Pb substituting for Al (8-fold site) in HfNi4Al3 [R-3m] (1 in 12) was studied in r2SCAN+rVV10+SOC, where its D(E) averaged from about 0.4 eV below to about 0.4 eV above EF equals 0.484 states/eV per atom. Within HSE06, Ag_{Mg} in MgLaCuZn [#216] (1 out of 8) is found to have a D(E) averaged from about 0.4 eV below to about 0.4 eV above EF of 0.468 states/eV per atom. Within PBEsol, a neutral N vacancy (next to 2 Mo and 3 Zr) in ZrMoN2 [P-6m2] (32-atom cell) is found to have a D(E) averaged from about 0.4 eV below to about 0.4 eV above EF of 0.426 states/eV per atom. Within optPBE-vdW, Ti₄Ta₄W₃ [#12] is found to have a D(E) averaged from about 0.4 eV below to about 0.4 eV above EF of 1.156 states/eV per atom.